TaW₂Mo (space group No. 71) was studied in DFT (PBEsol), where its bulk modulus equals 285 GPa.

Rb₂K₂BeAsP (space group No. 160) was studied in PBE0, where its bulk modulus equals 17 GPa.